Calculated properties

| formula | space group | theory | result |
|---|---|---|---|
| Ag1 In2 Sr1 | Cmcm | DFT-r2SCAN | electric field gradient V_zz at In 6.94 ×10²¹ V/m²; In quadrupolar asymmetry parameter η_Q 0.86; absolute value of the nuclear quadrupole coupling constant of indium 130 MHz; highest zero-field quadrupole resonance frequency of the In nuclei 20.2 MHz |
| Ni4 Si4 Ta3 | Immm | DFT-r2SCAN | electric field gradient V_zz at Ni 2.34 ×10²¹ V/m²; Ni quadrupolar asymmetry parameter η_Q 0.66; absolute value of the nuclear quadrupole coupling constant of nickel 9.15 MHz; highest zero-field quadrupole resonance frequency of the Ni nuclei 4.89 MHz |